Computed values

Task: estimate the r²SCAN result for Sn3SiO8 [C222].
Answer: Debye temperature derived from elastic moduli 494.8 K

Q: What does HSE give for Ta3NbAl12 [Im-3m]?
A: The density of states within about 0.4 eV of the Fermi energy is 0.415 states/eV per atom.

Task: estimate the M05-2X result for RhSnTe [P21/c] (at 0.5 GPa).
Answer: calculated VBM–CBM gap 2.72 eV

Q: What does HSE give for hexagonal-diamond Ge?
A: The calculated minimum direct band gap is 0.417 eV.

Q: What does r²SCAN give for Cd5Cu [Cmmm]?
A: The energy difference ΔE with respect to the P4/mmm phase is 27.48 meV atom⁻¹.

Task: estimate the r²SCAN result for Ag3BiSe4 [I-42m] (+2.4% biaxial strain in the (001) plane).
Answer: perpendicular strain ε⊥ along the (001) normal -4.053 %

Q: What does BEEF-vdW give for beta-UCdO4 (+0.8% uniaxial strain along [001])?
A: The calculated VBM–CBM gap is 1.88 eV.

Task: estimate the r²SCAN result for rhombohedral sodium lithium rhodium oxide (NaLi2Rh3O6) [R-3, #148].
Answer: atomic volume 10.2 Å^3/atom

Task: estimate the GW (G₀W₀@r²SCAN) result for Nb2MoO8 [Cmm2] (at 2.5 GPa).
Answer: calculated minimum direct band gap 2.905 eV

Task: estimate the PBEsol+DMFT result for rhombohedral calcium manganese bromide (Ca2MnBr6) [R-3, #148].
Answer: maximum long-time d-shell magnetic moment in the paramagnetic phase 4.875 μ_B and instantaneous d-shell moment (maximum over sites) 4.887 μ_B

Q: What does SOGGA give for ZnHg4Se2Te3 [I-4m2] (+1% biaxial strain in the (001) plane)?
A: The strain energy Es is 0.797 meV atom⁻¹ and the average of the two in-plane principal stresses (tension taken as positive) is 0.428 GPa.

Q: What does CAM-B3LYP give for C3H12AlN [R3m] (on the lattice of C3H12GaN)?
A: The calculated VBM–CBM gap is 9.85 eV.

Task: estimate the MS2 result for CO2 [Pbcn].
Answer: calculated minimum direct band gap 7.045 eV

Task: estimate the HSE result for monoclinic BiSbTe3 [C2/m, #12] (remark: doubtful: it includes the strain energy of another functional's geometry).
Answer: ΔHf 0.02 eV per atom

Task: estimate the r²SCAN result for B3AlP4 [Amm2] (remark: without LO-TO splitting).
Answer: highest optical phonon frequency at Γ 747 cm^-1

Task: estimate the N12 result for tetragonal SrSnO3 [I4/mcm, #140] (+3% biaxial strain in the (001) plane) (remark: doubtful).
Answer: reciprocal of the direction-averaged inverse hole effective mass 1.859 mₑ